{"formula": "HgMg₅O₆", "sg": "P2/m, no. 10", "xc": "MS2", "electron effective mass m* [m0]": 0.29}
{"formula": "alpha-boron suboxide", "case": "uniaxial [11̄00] strain of -1.6%", "xc": "r²SCAN+rVV10", "electron effective mass m* [m0]": 0.32}
{"formula": "B₆N₅As", "sg": "R32, no. 155", "case": "at p = 1.5 GPa", "xc": "rev-vdW-DF2", "electron effective mass m* [m0]": 0.69}
{"formula": "SnAl₂Ga₂O₈", "sg": "C2/m, no. 12", "xc": "PBEsol", "electron effective mass m* [m0]": 0.32}
{"formula": "Sn3Ge3N8", "sg": "R3", "case": "-0.8% biaxial strain in the (0001) plane", "xc": "PBE", "electron effective mass m* [m0]": 0.13}
{"formula": "ordered SrHf₀.₅Zr₀.₅O₃", "sg": "P4/mmm, no. 123", "xc": "mBJ", "electron effective mass m* [m0]": 0.63}
{"formula": "marcasite-type RuP2", "sg": "Pnnm", "case": "+1% uniaxial strain along [100]", "xc": "PBEsol", "electron effective mass m* [m0]": 0.63}
{"formula": "ordered ScGa₀.₅Al₀.₅O₃", "sg": "P6̄m2, no. 187", "case": "-3.6% equibiaxial strain in (0001)", "xc": "PBEsol", "electron effective mass m* [m0]": 0.58}
{"formula": "Ti₂LaKO₆", "sg": "Amm2, no. 38", "xc": "PBE", "electron effective mass m* [m0]": 1.01}
{"formula": "ordered Ba₀.₅Sr₀.₅Hf₀.₅Zr₀.₅O₃", "sg": "Pmmm, no. 47", "case": "uniaxial [001] strain of +0.5%", "xc": "PBEsol", "electron effective mass m* [m0]": 0.48}
{"formula": "InScYN₃", "sg": "Pm, no. 6", "xc": "r2SCAN", "electron effective mass m* [m0]": 0.49}
{"formula": "Rb2SBr3I3", "sg": "R3m", "case": "+3% shear strain between [0001] and [1-100]", "xc": "LDA", "remark": "doubtful", "electron effective mass m* [m0]": 0.22}
{"formula": "AgNaO", "sg": "I4/mmm, no. 139", "xc": "r2SCAN", "electron effective mass m* [m0]": 0.58}
{"formula": "SnSi4C5", "sg": "P3m1", "case": "+1% uniaxial strain along [1-100]", "xc": "GFN1-xTB (tight binding)", "remark": "doubtful", "electron effective mass m* [m0]": 0.75}
{"formula": "ordered PbZr₀.₅Ti₀.₅O₃", "sg": "P4/mmm, no. 123", "xc": "PBEsol+U", "remark": "doubtful", "electron effective mass m* [m0]": 0.85}
{"formula": "TiSiO₄ (titanium orthosilicate)", "sg": "F4̄3m, no. 216", "xc": "PBEsol+U", "electron effective mass m* [m0]": 3.35}